| Compound | Functional | Remark | Excess migration barrier over bulk for the easiest direction [eV] | Migration barrier in the easiest direction minus the bulk's, plus the segregation energy [eV] |
|---|---|---|---|---|
| diffusion of the interstitial C along the Σ3 (112)[1-10] symmetric tilt grain boundary in fluorite CoSi2 | DFT-r2SCAN | not checked against measurements; some host atoms leave their sites in the lowest form; the defect's lowest form includes an antisite, and might come apart | -0.40 | -1.11 |